At the SevenNet-l3i5+D3(BJ) (machine-learned potential) level, Pb_Ga (next to 1 In and 3 Se) in ordered In0.5Ga0.5Se (space group P-6m2) (substitution level 1/12) shows a ΔE_sub of 0.59 eV.
According to HSE, neutral V_Ga in CuGa4AlO8 (space group F-43m) (28-atom cell, chemical potentials of the pure elements) (remark: doubtful: it includes the strain energy of another functional's geometry) has a formation energy E_f of 5.88 eV.
According to mBEEF, a (10-10)-oriented surface of PtAgBi2 (space group P-3m1) (thickness t = 3.8 Å) has a density of states within about 0.2 eV of the Fermi energy of 0.257 states/eV per atom.
According to r²SCAN, a neutral Se vacancy (site 4 of 4) in a sheet of Hf3TaSe8 (36-atom cell, from the pure elements) has a formation energy E_f of 2.98 eV.
According to SCAN+rVV10, a neutral P vacancy (next to 3 Ag, 1 Cd and 3 La) in LaAgCdP2 (space group P3m1) (45-atom cell) (remark: doubtful) has a total spin moment per cell of 0.250 Bohr magnetons and a maximum local spin moment of 0.026 Bohr magnetons.
According to GGA-PBEsol, Ge2Si (space group P21) has a calculated energy band gap of 0.64 eV.
According to HSE, a (001)-oriented film of TiPt4 (thickness ≈ 14 Å, indices referred to the ordered cell, Ir substituted for the outermost Pt) has a calculated energy band gap of 0.00 eV.
At the AM05 level, Y6NiI10 (space group P-1) shows a calculated maximum gap around the Fermi energy of 0.486 eV and a calculated occupied-unoccupied gap of 0.486 eV.
According to r²SCAN+D3(BJ), Sb substituting for Sn (next to 3 S and 3 Se) in Sn3PtS4Se4 (space group Pm) (1 in 6) has a ΔE_sub of 1.22 eV.
At the HSE level, the (100) surface of Na3CrO4 (space group I-42m) (7.5 Å film) shows a total magnetic moment per atom of 0.12 μB per atom.
At the SevenNet-0 (machine-learned potential) level, Co6Zn2CdSi3 (space group Cmmm) shows a polycrystalline transverse sound velocity of 2.638 km s⁻¹ and a θ_D from the mean sound velocity of 386.5 K.
At the MACE-MPA-0 (machine-learned potential) level, Hf2TaZr3GaBi2 (space group Amm2) shows a compression modulus of 106 GPa.
At the GGA-PBEsol level, Co_Pd in Fe3Pd4Ni (space group C2/m) (substitution level 1/16) shows an a-axis lattice constant of 5.322 angstrom, a lattice parameter b of 5.323 angstrom, a c lattice constant of 7.773 angstrom, an average distance from the impurity site to the 12 nearest atoms of 2.581 angstrom and a per-atom volume change ΔV/V_0 of -1.061 %.
At the r²SCAN+D3(BJ) level, W2V2S5Te3 (space group Pm) shows a V/N of 20.7 Å³/atom.
At the r²SCAN+rVV10 level, Li_Cu in güggenite (MgCu2O3) (substitution level 1/16) shows a density of states within about 0.4 eV of the Fermi energy of 0.330 states/eV per atom.
According to vdW-DF2, La2RuIrP2O2 (space group P-4m2) has a density of states within about 0.4 eV of the Fermi energy of 0.182 states/eV per atom.
According to SevenNet-l3i5 (machine-learned potential), In_Ni in CuAl2-type Ta2Ni (substitution level 1/8) has a ΔE_sub of 2.42 eV.
At the PBEsol+SOC level, NpAsSe (space group P4/nmm) shows a density of states within about 0.4 eV of the Fermi energy of 1.700 states/eV per atom, a maximum local spin moment of 3.148 Bohr magnetons and a highest atom-resolved orbital moment m_L in absolute value of 2.904 Bohr magnetons.
At the r²SCAN level, a (001)-oriented surface of Zr2RhNi6 (space group C2/m) (thickness t = 6.0 Å) shows an average nearest-neighbor distance ⟨d_NN⟩ of 2.479 angstrom, a height difference between the highest and lowest nuclei in the film of 4.076 angstrom and a shortest interatomic contact of 2.314 angstrom.
At the GGA-PBEsol level, Zn_Al (next to 6 Al, 2 Mo, 2 Rh and 2 W) in WMoRhAl5 (space group P4/mmm) (substitution level 1/20) shows a density of states within about 0.4 eV of the Fermi energy of 0.671 states/eV per atom.
At the MS-PBEl level, a (101)-oriented surface of TaSn2 (space group I4/mcm) (thickness t = 6.5 Å) (remark: doubtful: it includes the strain energy of another functional's geometry) shows a specific surface energy of 1.17 J/m^2.
At the r²SCAN level, neutral Ag_Pd in β-Mn-type Pd3Ag2S (periodic cell with 24 atoms) shows a density of states within about 0.4 eV of the Fermi energy of 0.312 states/eV per atom.
At the WC level, a (10-10)-oriented surface of tantalum mononitride (TaN) (space group P-62m) (thickness t = 16.5 Å) shows a density of states within about 0.2 eV of the Fermi energy of 0.242 states/eV per atom.
According to HSE, Si5C (space group P-4m2) has a density of states within about 0.4 eV of the Fermi energy of 0.019 states/eV per atom.
At the r²SCAN level, Cd_Sn in Pd9Sn2Bi (space group P4/mmm) (25% Cd doping) (remark: doubtful: the average over energy may be far from the value at the Fermi level itself, and can even change the other way) shows a density of states within about 0.4 eV of the Fermi energy of 0.394 states/eV per atom.
According to HSE, BaSr3Rh4Co4Sn8 (space group I4mm) has a calculated energy band gap of 0.00 eV.
At the GGA-PBEsol level, La4Sn3 (space group I-43d) (remark: doubtful: the average over energy may be far from the value at the Fermi level itself, and can even change the other way) shows a density of states within about 0.4 eV of the Fermi energy of 0.699 states/eV per atom.
According to GGA-PBEsol, Ba3SnN (space group P63/mmc) has a density of states within about 0.2 eV of the Fermi energy of 0.922 states/eV per atom, a Voigt–Reuss–Hill shear modulus of 9.45 GPa, an isotropic Young's modulus in the Voigt–Reuss–Hill (VRH) scheme of 25.21 GPa, an elastic constant C11 of 44.19 GPa, an elastic constant C12 of 19.71 GPa and an elastic constant C13 of 7.64 GPa.
At the MS-B86bl level, neutral Pb_Cd in K2CdPbO4 (space group P2/m) (32-atom cell, chemical potentials of the pure elements) (remark: doubtful: it includes the strain energy of another functional's geometry) shows a formation energy E_f of 0.90 eV.
According to r²SCAN, neutral Cu_i in Ga6AlPAs6 (space group R3m) (periodic cell with 42 atoms) (remark: doubtful) has a total spin moment per cell of 0.228 Bohr magnetons and a maximum local spin moment of 0.028 Bohr magnetons.
At the HSE level, ordered In0.4Al0.6As (space group Cm) shows a calculated maximum gap around the Fermi energy of 1.809 eV and a calculated occupied-unoccupied gap of 1.809 eV.
At the SevenNet-l3i5+D3(BJ) (machine-learned potential) level, the (110) surface of RbPS3 (space group Immm) (5.4 Å film) shows a specific surface energy of 0.16 J/m^2.